Computed values

At the HSE06 on r²SCAN geometries level, substitutional B on the Ga site at the As-core undissociated 60° dislocation in GaAs (No. 216) (Burgers vector 1/2⟨110⟩, line along ⟨110⟩, glide plane (111), core structure: glide set, with a 5/7 ring and a single period, one defect per 16.0 Å of line) (remark: not checked against measurements) shows a lowest-formation-energy charge state in the dislocation core, EF at midgap of 0.00 e and a ground-state charge of the defect in bulk material away from the dislocation, EF at the middle of the band gap of 0.00 e.
At the r2SCAN level, an additional iridium atom in the amorphous LaAlO₃ matrix (EF = E_CBM − Eg/2) (remark: not checked against measurements; a learned potential made the glass) shows a lowest-energy charge state of 1 e.
At the DD-PBE0 on r²SCAN geometries level, an additional cobalt atom in the amorphous GeS₂ matrix (EF = E_CBM − Eg/2) (remark: not checked against measurements; a learned potential made the glass; the guest binds to a flaw of the glass in some cells) shows a lowest-energy charge state of 0.00 e.
At the HSE06 on r²SCAN geometries level, 90° Shockley partial dislocation with an He interstitial in Ge (No. 227) (Burgers vector 1/6⟨112⟩, line along ⟨110⟩, glide plane (111), core structure: glide set, with the double-period reconstruction, one defect per 16.1 Å of line) (remark: not checked against measurements; an electronic state is unsure) shows a lowest-formation-energy charge state in the dislocation core, EF at midgap of 0.00 e and a ground-state charge of the defect in bulk material away from the dislocation, EF at the middle of the band gap of 0.00 e.
At the DD-PBE0 on r²SCAN geometries level, one excess Rh atom in amorphous Si-rich silicon nitride (SiN) hydrogenated to 13 at.% H (EF = E_CBM − Eg/2) (remark: not checked against measurements; the glass is a bond-switching model; no lower charge was tried) shows a lowest-energy charge state of -1 e.
According to r2SCAN, an extra Mo atom in hydrogenated amorphous silicon carbonitride (SiCN:H) with 21% H (Fermi level at mid-gap) (remark: not checked against measurements; the glass is a bond-switching model; no lower charge was tried; the guest binds to a flaw of the glass in some cells) has a lowest-energy charge state of 0.00 e.
At the DD-PBE0 on r²SCAN geometries level, an extra Sc atom in porous organosilicate glass (SiCOH) with two methyl groups to three Si (EF = E_CBM − Eg/2) (remark: not checked against measurements; the glass is a bond-switching model; a higher charge may be more stable) shows a lowest-energy charge state of 1 e.
At the HSE06 on r²SCAN geometries level, P-site Bi at the 30° In-core Shockley partial in InP (No. 216) (Burgers vector 1/6⟨112⟩, line along ⟨110⟩, glide plane (111), core structure: glide set, with its core atoms paired along the line, one defect per 16.7 Å of line) (remark: not checked against measurements) shows a lowest-formation-energy charge state in the dislocation core, EF − EV = 65% of Eg of 0.00 e and a ground-state charge of the defect in bulk material away from the dislocation, Fermi level 65% of the gap above the valence band edge of 0.00 e.
At the r2SCAN level, one extra Zn atom in a BPSG network with three B and two P to every 14 Si (EF = E_CBM − Eg/2) (remark: not checked against measurements; the glass is a bond-switching model; no lower charge was tried) shows a lowest-energy charge state of 0.00 e.
According to PBEsol on r²SCAN geometries, one extra Sn atom in carbon-doped silicon oxide (SiCOH) with a 1:3 methyl-to-Si ratio (EF = E_CBM − Eg/2) (remark: not checked against measurements; the glass is a bond-switching model; a higher charge may be more stable; no lower charge was tried) has a lowest-energy charge state of 0.00 e.
According to HSE06 on r²SCAN geometries, atomic Sn incorporated interstitially in a-C:H ([H] = 36 at.%) (EF = E_CBM − Eg/2) (remark: not checked against measurements; the glass is a bond-switching model; no lower charge was tried) has a lowest-energy charge state of 0.00 e.
At the HSE06 on r²SCAN geometries level, Be_Si at the 30° Shockley partial in Si (No. 227) (Burgers vector 1/6⟨112⟩, line along ⟨110⟩, glide plane (111), core structure: glide set, with its core atoms paired along the line, one defect per 15.4 Å of line) (remark: not checked against measurements) shows a lowest-formation-energy charge state in the dislocation core, EF at midgap of -1 e, a ground-state charge of the defect in bulk material away from the dislocation, EF at the middle of the band gap of -2 e, a Fermi level above the bulk VBM at which the defect at the core changes between charge states 0 and -1 of 0.42 eV, a Fermi level above the bulk VBM at which the defect at the core changes between charge states -1 and -2 of 0.79 eV, a 0/-1 charge-state transition energy in the bulk crystal, away from the dislocation, referenced to the bulk valence band edge of 0.12 eV and a -1/-2 charge-state transition energy in the bulk crystal, away from the dislocation, referenced to the bulk valence band edge of 0.40 eV.